Simulation summary

Compound, System, Theory, Remark, ⁶⁷Zn quadrupolar coupling constant C_Q [MHz], Asymmetry η_Q of the quadrupole coupling tensor
a-InGaZnO₄ obtained at a quenching rate of 270 K ps⁻¹, "Zn atom (with a share of the trapped electrons; neighbours O at 1.99, 2.12 and 2.15 Å; nearest metal Zn at 2.50 Å; 1.81 Å from the defect) at an O vacancy holding one H (charge -1; as H on metal; the missing O was bonded to 1 In, 1 Ga and 2 Zn; nearest metals Zn at 1.7 Å, Zn at 1.8 Å, Ga at 1.8 Å, In at 2.6 Å and Zn at 3.3 Å)", HSE06 on r2SCAN geometries, "such values missed their lab check; a learned potential made the glass; it may ionize in a larger cell; metals trap two of the electrons, and in HSE06 such forms are almost never as stable as charge +1", -17.8, 0.72